Computed values

aqueous germanium–hydrogen bond oxidation in the Ge(SiH3)2F–H cluster model of SiGe with H2O2 as the oxidant, stepwise oxidation mechanism, 3 additional explicit waters, etchant concentration 1 mol/L | r2SCAN-D4/SMD//B3LYP-D4 (remark: this method missed its lab check; ωB97M-V's barriers for Ge and SiGe are far above those from measured etch rates) | ΔG‡(25 °C, largest rise from reactants or any earlier minimum) 98.4 kJ mol⁻¹ | log10 k (Eyring, per bond, k in s⁻¹, 25 °C, 1 M etchant) -4.5
the aqueous cleavage of the Si-Si bond of Si(SiH3)2(OH)-SiH3 (a cluster model of silicon) by water (helped by ethylenediamine), 3 further explicit waters, etchant at 1 mol/L, associative path | PBE0-D3(BJ)/SMD//B3LYP-D4 (remark: this method missed its lab check) | ΔG‡(25 °C, largest rise from reactants or any earlier minimum) 45.1 kJ mol⁻¹ | log10 k (Eyring, per bond, k in s⁻¹, 25 °C, 1 M etchant) 4.9
the aqueous cleavage of the Ga-N bond of Ga(OH)2(H2O)-NHGa(OH)2(H2O) (a cluster model of GaN) by water, 3 further explicit waters, in pure water, hydrolysis | ωB97M-V/SMD//B3LYP-D4 (remark: this method missed its lab check; the metal has fewer neighbors than in many solids, so may react far more easily than its film; the metal may hold too few waters; ωB97M-V's barriers on metals are below measured ones; forms with a further bridge, which can be much lower, were left out) | ΔG‡(25 °C, largest rise from reactants or any earlier minimum) 60.5 kJ mol⁻¹ | log10 of the Eyring rate constant per bond (s⁻¹) in pure water at 25 °C 2.2
the aqueous cleavage of the Si-N bond of Si(NH2)3-NHSiF3 (a cluster model of silicon nitride) by HF, 3 further explicit waters, etchant at 1 mol/L, an alternative to the lowest path found, associative path | r2SCAN-D4/SMD//B3LYP-D4 (remark: this method missed its lab check; ωB97M-V's Si-N barriers are far below those from measured etch rates) | ΔG‡(25 °C, largest rise from reactants or any earlier minimum) 85.5 kJ mol⁻¹
H3O⁺-assisted hydrolysis of VO(OH)2–OVO(OH)2 (a cluster mimicking V2O5) at the V–O bond in water, explicit solvation by 3 extra waters, 1 molar etchant, hydrolytic mechanism | ωB97M-V/SMD//B3LYP-D4 (remark: this method missed its lab check; probably too high, as the hydronium must stay beside the bond; the metal has fewer neighbors than in many solids, so may react far more easily than its film; the metal may hold too few waters; ωB97M-V's barriers on metals are below measured ones; forms with a further bridge, which can be much lower, were left out) | ΔG‡(25 °C, largest rise from reactants or any earlier minimum) 71.6 kJ mol⁻¹ | log10 k (Eyring, per bond, k in s⁻¹, 25 °C, 1 M etchant) 0.3
oxidation of the Ge–Si bond in the SiGe cluster model GeH2(SiH3)-SiH3 by HO2⁻ in water, stepwise oxidation mechanism, 3 additional explicit waters, etchant concentration 1 mol/L | ωB97M-V/SMD//B3LYP-D4 (remark: this method missed its lab check; ωB97M-V's barriers for Ge and SiGe are far above those from measured etch rates) | ΔG‡(25 °C, largest rise from reactants or any earlier minimum) 44.2 kJ mol⁻¹ | log10 k (Eyring, per bond, k in s⁻¹, 25 °C, 1 M etchant) 5.0 | log_10 of the second-order transition-state theory rate constant per bond in M⁻¹ s⁻¹ (25 °C, dilute limit) 5.0
water attack facilitated by H3PO4(aq) on the SiN_x model cluster Si(NHSiH3)2(OH)-NHSiH3 with rupture of the Si–N bond, plus 3 explicit H2O, etchant conc. 1 M, proceeding associatively on a path other than the lowest found | LC-ωPBE-D3(BJ)/SMD//B3LYP-D4 (remark: this method missed its lab check; ωB97M-V's Si-N barriers are far below those from measured etch rates) | ΔG‡(25 °C, largest rise from reactants or any earlier minimum) 60.7 kJ mol⁻¹
aqueous-phase water attack that breaks the Si-O bond of the Si oxynitride model cluster Si(OSiH3)2(NH2)-OSiH3, pure water, 3 explicit water molecules added, via the associative pathway | PBE0-D3(BJ)/SMD//B3LYP-D4 (remark: this method missed its lab check) | ΔG‡(25 °C, largest rise from reactants or any earlier minimum) 74.9 kJ mol⁻¹ | log10 of the Eyring rate constant per bond (s⁻¹) in pure water at 25 °C -0.3
wet-etch reaction in which aqueous F⁻ breaks the Si-Si bond of silicon modeled as a Si(OH)3-SiH3 cluster, plus 6 explicit H2O, etchant conc. 1 M, proceeding associatively | r2SCAN-D4/SMD//B3LYP-D4 (remark: this method missed its lab check) | ΔG‡(25 °C, largest rise from reactants or any earlier minimum) 49.0 kJ mol⁻¹ | log10 k (Eyring, per bond, k in s⁻¹, 25 °C, 1 M etchant) 4.2
Ge-Ge bond cleavage in Ge(GeH3)F2-GeH3 (a cluster model of germanium) by OH⁻ in aqueous solution, plus 3 explicit H2O, etchant conc. 1 M, proceeding associatively | ωB97M-V/SMD//B3LYP-D4 (remark: this method missed its lab check; ωB97M-V's barriers for Ge and SiGe are far above those from measured etch rates) | ΔG‡(25 °C, largest rise from reactants or any earlier minimum) 106.0 kJ mol⁻¹ | log10 k (Eyring, per bond, k in s⁻¹, 25 °C, 1 M etchant) -5.8 | log_10 of the second-order transition-state theory rate constant per bond in M⁻¹ s⁻¹ (25 °C, dilute limit) 1.6
aqueous-phase scission of the indium–phosphorus bond in In(OH)2(H2O)-PH2 (a molecular model for InP) by the OH⁻ ion, 3 further explicit waters, etchant at 1 mol/L, an alternative to the lowest path found, hydrolysis | ωB97M-V/C-PCM//B3LYP-D4 (remark: this method missed its lab check; the metal has fewer neighbors than in many solids, so may react far more easily than its film; the metal may hold too few waters; ωB97M-V's barriers on metals are below measured ones) | ΔG‡(25 °C, largest rise from reactants or any earlier minimum) 136.7 kJ mol⁻¹
aqueous cleavage of the Si-H bond of Si(OSiH3)2(SiH3)-H (a cluster model of silicon's native oxide) by F⁻, plus 3 explicit H2O, etchant conc. 1 M, proceeding associatively | LC-ωPBE-D3(BJ)/SMD//B3LYP-D4 (remark: this method missed its lab check) | ΔG‡(25 °C, largest rise from reactants or any earlier minimum) 77.0 kJ mol⁻¹ | log10 k (Eyring, per bond, k in s⁻¹, 25 °C, 1 M etchant) -0.7
hydrolytic cleavage in water of the silicon–chlorine bond on a halogen-etched silicon surface modeled as a Si(SiH3)3–Cl cluster, pure water, 3 explicit water molecules added, via the associative pathway | r2SCAN-D4/SMD//B3LYP-D4 (remark: this method missed its lab check) | ΔG‡(25 °C, largest rise from reactants or any earlier minimum) 27.2 kJ mol⁻¹ | log10 of the Eyring rate constant per bond (s⁻¹) in pure water at 25 °C 8.0
aqueous-phase scission of the silicon–oxygen bond in Si(OH)3-OSi(OH)3 (a molecular model for SiO2) by the HF2⁻ ion, plus 3 explicit H2O, etchant conc. 1 M, proceeding associatively on a path other than the lowest found | LC-ωPBE-D3(BJ)/SMD//B3LYP-D4 (remark: this method missed its lab check) | ΔG‡(25 °C, largest rise from reactants or any earlier minimum) 48.9 kJ mol⁻¹
aqueous-phase scission of the silicon–oxygen bond in Si(OSiH3)2(OH)-OSiH3 (a molecular model for SiO2) by NH3, plus 3 explicit H2O, etchant conc. 1 M, proceeding associatively | ωB97M-V/SMD//B3LYP-D4 (remark: this method missed its lab check) | ΔG‡(25 °C, largest rise from reactants or any earlier minimum) 113.2 kJ mol⁻¹ | log10 k (Eyring, per bond, k in s⁻¹, 25 °C, 1 M etchant) -7.0 | log_10 of the second-order transition-state theory rate constant per bond in M⁻¹ s⁻¹ (25 °C, dilute limit) -7.0
acid hydrolysis of the Si–C bond in Si(OH)3-CH(SiH3)2 (a cluster model of SiC or SiCO) by H3O⁺ in aqueous solution, dissociative reaction path, 1 M etchant, 3 added explicit waters | LC-ωPBE-D3(BJ)/SMD//B3LYP-D4 (remark: this method missed its lab check; probably too high, as the hydronium must stay beside the bond) | ΔG‡(25 °C, largest rise from reactants or any earlier minimum) 179.5 kJ mol⁻¹ | log10 k (Eyring, per bond, k in s⁻¹, 25 °C, 1 M etchant) -18.6
aqueous oxidation of the Si-Si bond of Si(BH3⁻)(SiH3)(OH)-SiH3 (a cluster model of silicon with boron) by peracetic acid, 3 additional explicit water molecules, 1 M etchant, single-step oxidation | r2SCAN-D4/SMD//B3LYP-D4 (remark: this method missed its lab check) | ΔG‡(25 °C, largest rise from reactants or any earlier minimum) 57.2 kJ mol⁻¹ | log10 k (Eyring, per bond, k in s⁻¹, 25 °C, 1 M etchant) 2.8
OH⁻ attack in water that cleaves the Ge–O bond of Ge(OH)3-OSiH3 (a molecular model of SiGe oxide), plus 3 explicit H2O, etchant conc. 1 M, proceeding associatively on a path other than the lowest found | DLPNO-CCSD(T)/CBS//B3LYP-D4 plus ωB97M-V/SMD solvation (remark: this method missed its lab check) | ΔG‡(25 °C, largest rise from reactants or any earlier minimum) 49.0 kJ mol⁻¹
wet-etch reaction in which aqueous F⁻ breaks the Si-Si bond of silicon modeled as a SiH(OH)2-SiH3 cluster, plus 3 explicit H2O, etchant conc. 1 M, proceeding associatively on a path other than the lowest found | PBE0-D3(BJ)/SMD//B3LYP-D4 (remark: this method missed its lab check) | ΔG‡(25 °C, largest rise from reactants or any earlier minimum) 46.0 kJ mol⁻¹
attack by H2O2, with retention of its O–O bond, that ruptures the Si–O bond of a Si(OH)2F-OSi(OH)3 cluster representing SiO2 in aqueous medium, plus 3 explicit H2O, etchant conc. 1 M, proceeding associatively | PBE0-D3(BJ)/SMD//B3LYP-D4 (remark: this method missed its lab check) | ΔG‡(25 °C, largest rise from reactants or any earlier minimum) 77.8 kJ mol⁻¹ | log10 k (Eyring, per bond, k in s⁻¹, 25 °C, 1 M etchant) -0.8
F⁻-induced Si–N bond scission in Si(NH2)3-NHSiH3 (a cluster representing silicon nitride) in water, plus 3 explicit H2O, etchant conc. 1 M, proceeding associatively | r2SCAN-D4/SMD//B3LYP-D4 (remark: this method missed its lab check; ωB97M-V's Si-N barriers are far below those from measured etch rates) | ΔG‡(25 °C, largest rise from reactants or any earlier minimum) 77.5 kJ mol⁻¹ | log10 k (Eyring, per bond, k in s⁻¹, 25 °C, 1 M etchant) -0.8
hydrolysis of the Si–N linkage of the Si(OH)2-NH moiety in a ring-shaped silicon nitride model cluster, Si(OH)2NH(SiH2NH), in water with H3O⁺ acting as the acid, plus 3 explicit H2O, etchant conc. 1 M, proceeding associatively | ωB97M-V/C-PCM//B3LYP-D4 (remark: this method missed its lab check; ωB97M-V's Si-N barriers are far below those from measured etch rates) | ΔG‡(25 °C, largest rise from reactants or any earlier minimum) 8.8 kJ mol⁻¹ | log10 k (Eyring, per bond, k in s⁻¹, 25 °C, 1 M etchant) 11.3
the aqueous oxidation of the Ge-Si bond of GeH2(SiH3)-SiH3 (a cluster model of SiGe) by H2O2, 3 further explicit waters, etchant at 1 mol/L, multistep oxidation | ωB97M-V/C-PCM//B3LYP-D4 (remark: this method missed its lab check; ωB97M-V's barriers for Ge and SiGe are far above those from measured etch rates) | ΔG‡(25 °C, largest rise from reactants or any earlier minimum) 138.9 kJ mol⁻¹ | log10 k (Eyring, per bond, k in s⁻¹, 25 °C, 1 M etchant) -11.5
Si–C bond cleavage in the low-k organosilicate cluster model Si(OSiH3)3–CH3 by F⁻ with NH4⁺ in aqueous solution, adduct-free direct pathway, 1 M etchant as a preformed complex, 3 added explicit waters | PBE0-D3(BJ)/SMD//B3LYP-D4 (remark: this method missed its lab check) | ΔG‡(25 °C, largest rise from reactants or any earlier minimum) 186.7 kJ mol⁻¹ | decadic logarithm of the Eyring–Polanyi rate per bond in s⁻¹ at 25 °C with the pre-formed etchant complex at 1 mol dm⁻³ -19.9
Si-Ge bond rupture by the OH⁻ anion in aqueous media for the native-oxide-capped SiGe cluster model Si(OSiH3)3-GeH3, plus 3 explicit H2O, etchant conc. 1 M, proceeding associatively | LC-ωPBE-D3(BJ)/SMD//B3LYP-D4 (remark: this method missed its lab check; ωB97M-V's barriers for Ge and SiGe are far above those from measured etch rates) | ΔG‡(25 °C, largest rise from reactants or any earlier minimum) 52.0 kJ mol⁻¹ | log10 k (Eyring, per bond, k in s⁻¹, 25 °C, 1 M etchant) 3.7
aqueous-phase scission of the silicon–oxygen bond in SiF3-OSi(OH)2F (a molecular model for SiO2) by the OH⁻ ion, plus 3 explicit H2O, etchant conc. 1 M, proceeding associatively on a path other than the lowest found | ωB97M-V/SMD//B3LYP-D4 (remark: this method missed its lab check; the vibrations don't confirm a saddle) | ΔG‡(25 °C, largest rise from reactants or any earlier minimum) 70.3 kJ mol⁻¹
aqueous reaction of H2SO4 with Si(NH2)3–NH2 (a molecular model of silicon nitride) to cleave the Si–N linkage, explicit solvation by 3 extra waters, 1 molar etchant in preassociated form, associative channel, distinct from the lowest channel identified | ωB97M-V/SMD//B3LYP-D4 (remark: this method missed its lab check; ωB97M-V's Si-N barriers are far below those from measured etch rates) | ΔG‡(25 °C, largest rise from reactants or any earlier minimum) 36.0 kJ mol⁻¹
Ge-O bond cleavage in GeH3-OH by HF2⁻ in aqueous solution, plus 3 explicit H2O, etchant conc. 1 M, proceeding associatively | PBE0-D3(BJ)/SMD//B3LYP-D4 (remark: this method missed its lab check; rough, as its top isn't a saddle) | ΔG‡(25 °C, largest rise from reactants or any earlier minimum) 57.0 kJ mol⁻¹ | log10 k (Eyring, per bond, k in s⁻¹, 25 °C, 1 M etchant) 2.8
aqueous oxidation of the Ge-Ge bond of Ge(SiH3)2(OH)-GeH3 (a cluster model of SiGe) by HO2⁻, 3 additional explicit water molecules, 1 M etchant, stepwise oxidation, alternative to the lowest pathway found | ωB97M-V/C-PCM//B3LYP-D4 (remark: this method missed its lab check; ωB97M-V's barriers for Ge and SiGe are far above those from measured etch rates) | ΔG‡(25 °C, largest rise from reactants or any earlier minimum) 73.1 kJ mol⁻¹
the aqueous cleavage of the Sn-O bond of Sn(OH)3-OSi(OH)3 (a cluster model of a silicate of Sn) by HF, 3 further explicit waters, etchant at 1 mol/L, a path on which the metal first binds the new group | r2SCAN-D4/SMD//B3LYP-D4 (remark: this method missed its lab check; the metal has fewer neighbors than in many solids, so may react far more easily than its film; the metal may hold too few waters; ωB97M-V's barriers on metals are below measured ones; forms with a further bridge, which can be much lower, were left out) | overall free-energy barrier ΔG‡ (25 °C, largest climb from the reactants or any earlier minimum, even an off-pathway one) 49.7 kJ mol⁻¹ | log10 k (Eyring, per bond, k in s⁻¹, 25 °C, 1 M etchant) 4.1
acid hydrolysis of the Si–N bond in the silicon nitride cluster model SiF3-NH2 by H3O⁺ in aqueous solution, plus 3 explicit H2O, etchant conc. 1 M, proceeding associatively | PBE0-D3(BJ)/SMD//B3LYP-D4 (remark: this method missed its lab check; probably too high, as the hydronium must stay beside the bond; ωB97M-V's Si-N barriers are far below those from measured etch rates) | overall free-energy barrier ΔG‡ (25 °C, largest climb from the reactants or any earlier minimum, even an off-pathway one) 55.8 kJ mol⁻¹ | log10 k (Eyring, per bond, k in s⁻¹, 25 °C, 1 M etchant) 3.0
aqueous cleavage of the Si-N bond of Si(SiH3)(NH2)2-NHSiH3 (a cluster model of silicon-rich nitride) by water (helped by H3PO4), plus 3 explicit H2O, etchant conc. 1 M, proceeding associatively on a path other than the lowest found | ωB97M-V/C-PCM//B3LYP-D4 (remark: this method missed its lab check; ωB97M-V's Si-N barriers are far below those from measured etch rates) | ΔG‡(25 °C, largest rise from reactants or any earlier minimum) 76.1 kJ mol⁻¹